Calculated properties

We ran PBEsol on Ni substituted on the Sc site at the Al3Sc (L1₂) Σ3 (112)[1-10] symmetric tilt boundary (boundary loaded with 0.61 solute atoms per nm²) (remark: not checked against measurements) and found that its most-stable-site segregation energy, bulk Al3Sc same-site reference, negative when bound is -1.06 eV.